Computed values

lone Al ad-atom on Cu(110); transition-state theory on RPBE with r²SCAN+rVV10's prefactor (remark: the same calculation in r2SCAN+rVV10 missed its lab check on barriers; the prefactor is assumed, and may be tenfold off); rate per path of exchange with a surface atom (25 °C): 3.4e+09 s⁻¹; rate per path of exchange with a surface atom (100 °C): 1.4e+10 s⁻¹; rate per path of exchange with a surface atom (250 °C): 6.7e+10 s⁻¹; rate per path of exchange with a surface atom (400 °C): 1.6e+11 s⁻¹
amorphous Ga-Zn-O with Ga:Zn = 1:1, Zn atom (neighbours O at 1.97, 2.07, 2.08 and 2.22 Å; H at 1.65 Å; nearest metal Zn at 2.97 Å; 1.65 Å from the defect) at interstitial H (charge -1; as H on metal; nearest metals Zn at 1.7 Å, Zn at 1.8 Å, Ga at 3.0 Å, Ga at 3.1 Å and Ga at 3.1 Å); r2SCAN (remark: such values missed their lab check; a learned potential made the glass; usually not the lowest form at this charge); quadrupole coupling C_Q of ⁶⁷Zn: -24.1 MHz; field-gradient asymmetry η: 0.69
V_C near the SiO2/4H-SiC(1-100) interface, 4H-SiC side of interface 2, depth 1.2 Å, site with 4 Si neighbors; HSE06 (remark: one site in one model; this method missed its lab check); isotropic Si-29 hyperfine coupling of the atom with the most spin (charge state +1): -1375.9 MHz
amorphous indium gallium zinc oxide with an atomic ratio of In:Ga:Zn = 5:1:3, O atom (bonded to 3 In; 2.94 Å from the defect) at an O vacancy with one H 2.5 Å away (charge -1; as H on metal; the missing O was bonded to 2 In, 1 Ga and 1 Zn; the metals nearest to the vacant site are In at 1.8 Å, In at 1.9 Å, In at 2.7 Å, In at 3.3 Å and Ga at 3.6 Å); r2SCAN (remark: not checked against measurements; a learned potential made the glass; it may ionize in a larger cell; metals trap two of the electrons, and in HSE06 such forms are almost never as stable as charge +1; without the cell's charged background, about 0.2 eV higher per unit of positive charge; with the core hole its sign may differ); initial-state O 1s binding-energy shift (relative to its element's mean in the defect-free film): -0.36 eV; initial-state O 1s binding-energy shift (relative to the same atom without the defect): 0.25 eV
Si–H hydrolysis of Si(OH)3-H (aqueous, H3PO4-assisted), associative attack at 1 molar etchant, with 3 more water molecules included explicitly; B3LYP-D4/C-PCM (remark: this method missed its lab check); Gibbs energy rise at 25 °C (between the two points that set ωB97M-V's barrier): 107.9 kJ/mol
amorphous indium gallium zinc oxide with an atomic ratio of In:Ga:Zn = 5:1:6, Zn atom (bonded to 4 O; 2.70 Å from the defect) at interstitial H (charge -1; as a hydroxyl; nearest metals Zn at 2.2 Å, Zn at 2.4 Å, In at 2.5 Å, Zn at 2.7 Å and In at 2.7 Å); r2SCAN (remark: such values missed their lab check; a learned potential made the glass; it may ionize in a larger cell; metals trap two of the electrons, and in HSE06 such forms are almost never as stable as charge +1); quadrupole coupling C_Q of ⁶⁷Zn: 35.9 MHz; field-gradient asymmetry η: 0.65
hexagonal tantalum mononitride (TaN) (P-6m2, no. 187), one Cl atom captured by the N monovacancy, Cl adjacent to 6 Ta and 8 N, including the cost of creating the N vacancy, relative to gas-phase Cl2 and pure nitrogen; PBEsol on rescaled r²SCAN geometries (remark: not checked against measurements); solution energy (without zero-point energy): 5.38 eV; solution energy (with zero-point energy from r2SCAN): 5.45 eV
W (Im-3m), (901) surface, unreconstructed, vicinal to (100); LDA on rescaled PBEsol geometries (remark: not checked against measurements); surface energy: 4.38 J/m2; vs observed: W (Im-3m): mean surface energy = 2.9 J/m²
hexagonal titanium diboride (TiB2) (P6/mmm, no. 191), diffusion of interstitial vanadium; PBEsol on r²SCAN geometries (remark: not checked against measurements); migration barrier (within the (001) plane): 0.83 eV; migration barrier (in all three dimensions): 2.50 eV
amorphous indium gallium zinc oxide with an atomic ratio of In:Ga:Zn = 2:1:1, O atom (of a hydroxyl; neighbours In at 2.20 Å (which has 5 O), Zn at 2.27 Å (4 O), In at 2.49 Å (6 O); H at 0.977 Å; 0.98 Å from the defect) at interstitial H (charge +1; as a hydroxyl; nearest metals Zn at 2.6 Å, In at 2.6 Å, In at 2.6 Å, Zn at 3.0 Å and Ga at 3.0 Å); r²SCAN with a full core hole (remark: such values missed their lab check; a learned potential made the glass); shift of the onset of the O K-edge absorption (relative to the same atom without the defect): 1.84 eV; shift of the centroid of the O K-edge absorption (relative to the same atom without the defect): 0.79 eV
α-cristobalite SiO2(101) with 4.9 single silanols per nm², band of the C-H stretch of CH2 bonded to C and N (the lower in wavenumber of 2 such; 3 modes per cell) at the reacting site after the step O-H* + Hf(NEt2)4 → O-Hf(NEt2)3* + HNEt2, 1.6 nm² cell; PBEsol (remark: not checked against measurements; the product may have lower forms); infrared intensity (per cell, field normal to the surface): 70 km/mol
sapphire (aluminum oxide), Os dopant on an Al site (Os(Al)), charge +2, spin 3/2, about C3 symmetry, nucleus: O with 3 Al at 1.90 to 2.07 Å and 1 Os at 1.91 Å, 1.91 Å from the atom with the most spin, mean of 3 alike; HSE06; net p spin on the atom (in its PAW sphere): 0.119 electrons
bulk solid phase of CoO (Fm-3m), etch reaction CoO(s) + 2 Hacnac(g) → Co(acnac)2(g) + H2O(g) (acnac = 4-iminopent-2-en-2-olate); rev-vdW-DF2//r²SCAN+rVV10 (remark: only r2SCAN+rVV10 has a lab check's verdict; another spin state is close in energy); overall reaction energy per atom removed: -0.70 eV
nitrogen incorporated in place of oxygen in an amorphous In-Zn-O network (In-to-Zn ratio of 1 to 1), site-averaged; r2SCAN (remark: a learned potential made the glass; not checked against measurements, and a related check on crystals missed; the sites that gave a value needn't be typical); reaction energy of filling the O vacancy (negative if favourable) (from ½N2, charge 0 when empty and -1 when filled, Fermi level at the conduction band minimum): 1.05 eV
amorphous Ga-Zn-O with Ga:Zn = 2:1, O atom (neighbours Ga at 1.84 Å (which has 4 O), Ga at 1.84 Å (4 O), Zn at 2.05 Å (4 O); 2.13 Å from the defect) at an O vacancy (charge +2; the missing O was bonded to 1 Ga and 2 Zn; nearest metals Ga at 1.9 Å, Zn at 2.9 Å, Ga at 2.9 Å, Zn at 3.0 Å and Zn at 3.1 Å); r²SCAN with half a core hole (remark: such values missed their lab check; a learned potential made the glass); shift of the onset of the O K-edge absorption (relative to the same atom without the defect): -0.56 eV; shift of the centroid of the O K-edge absorption (relative to the same atom without the defect): -0.02 eV
a bilayer of α-In2Se3-type Al2Te3 (fourfold side up) on α-In2Se3-type Al2Te3 (fourfold side down) in AbBcA BaCcB stacking, sites lettered from the bottom, anions in capitals; rev-vdW-DF2 (remark: not checked against measurements); valence band maximum relative to the vacuum above: -4.376 eV; conduction band minimum relative to the vacuum above: -3.636 eV
aqueous-phase scission of the tungsten–oxygen bond in WO2(OH)-OWO2OH (a molecular model for WO3) by HF, pathway with the entering group first bound to the metal, at 1 M etchant with 6 more explicit waters; PBE0-D3(BJ)/SMD//B3LYP-D4 (remark: this method missed its lab check; the metal has fewer neighbors than in many solids, so may react far more easily than its film; the metal may hold too few waters; ωB97M-V's barriers on metals are below measured ones; forms with a further bridge, which can be much lower, were left out); Gibbs energy barrier at 25 °C (largest rise from the reactants or any minimum reached first): 52.2 kJ/mol; log10 of the Eyring rate per bond in s⁻¹ (25 °C, 1 mol/L of etchant): 3.6
H-covered Rh(100) at a coverage of 3.5 H atoms/nm², starting from the clean surface, reaction 1/2 H2(g) → H(surface), surface unit cell of 1.15 nm²; rev-vdW-DF2//r²SCAN+rVV10 (remark: r2SCAN+rVV10 missed its lab check); mean reaction energy (from zero up to this coverage): -0.52 eV; mean reaction energy (from 0.9 per nm² up to this coverage): -0.52 eV
amorphous Ga2O3, O atom (bonded to 3 Ga; 2.96 Å from the defect) at an O vacancy (charge 0; the missing O was bonded to 4 Ga; nearest metals Ga at 1.2 Å, Ga at 1.7 Å, Ga at 2.2 Å, Ga at 2.5 Å and Ga at 3.5 Å); r2SCAN (remark: not checked against measurements; a learned potential made the glass; with the core hole its sign may differ); initial-state O 1s binding-energy shift (relative to its element's mean in the defect-free film): 0.11 eV; initial-state O 1s binding-energy shift (relative to the same atom without the defect): 0.06 eV
α-arsenic tritelluride (C2/m, no. 12), Ni dopant on an As site (Ni(As)), 4i Wyckoff site, 6 Te neighbours, mean distance 2.88 Å; DD-RSH-CAM (remark: this charge state isn't settled); distance from the Ni atom to its nearest neighbour, Te (charge -1): 2.75 Å; displacement of the Ni atom from the lattice site (charge -1): 0.12 Å
InGaZnO4 (P2/m), W on In's site next to a vacancy of Ga, with its cations ordered, on the In site with 6 O neighbours at a mean 2.19 Å, net spin 1 μB at charge +1 and 0 μB at charge 0, in a metastable form at charge +1; HISS (remark: the same atoms are lower as another defect); mass-weighted displacement ΔQ between the charge states (+1/0): 4.75 amu^½ Å; largest displacement of an atom between the charge states (+1/0): 0.24 Å
an extra Ga atom in amorphous HfO2, charge +2, Fermi level at mid-gap, mean over cells' lowest sites; DD-PBE0 on r²SCAN geometries (remark: not checked against measurements; a learned potential made the glass; charge or spin leaves the guest in some cells); solution energy (against a free Ga atom): -2.32 eV
reaction Sc(acac)3(g) + SiCl4(g) → ScSi(s) + 9/2 C2H2(g) + 6 CO(g) + 4 H2(g) + 4 HCl(g), acac: acetylacetonate; r²SCAN+rVV10//rev-vdW-DF2 (remark: this method missed its lab check, putting depositions too far uphill); electronic reaction energy: 30.01 eV; reaction free energy with each gas at 1 bar (200 °C): 16.21 eV; reaction free energy with each gas at 1 bar (300 °C): 13.78 eV; reaction free energy with each gas at 1 bar (400 °C): 11.33 eV
amorphous indium gallium zinc oxide with an atomic ratio of In:Ga:Zn = 1:1:2, Ga atom (with a share of the trapped electrons; neighbours O at 1.87, 1.91 and 1.94 Å; nearest metal Zn at 2.46 Å; 1.51 Å from the defect) at an O vacancy with one H 2.1 Å away (charge -1; as H on metal; the missing O was bonded to 1 Ga and 3 Zn; the metals nearest to the vacant site are Ga at 1.5 Å, Zn at 1.7 Å, Zn at 1.8 Å, Zn at 2.0 Å and Zn at 3.3 Å); r²SCAN ΔSCF (remark: not checked against measurements; a learned potential made the glass; it may ionize in a larger cell; metals trap two of the electrons, and in HSE06 such forms are almost never as stable as charge +1; without the cell's charged background, about 0.2 eV higher per unit of positive charge); core-level Ga 2p binding-energy shift (relative to its element's mean in the defect-free film): -0.67 eV